formula	symmetry	method	calculated bandgap energy [eV]
Al2SbAs	Pmc2_1	WC	0.8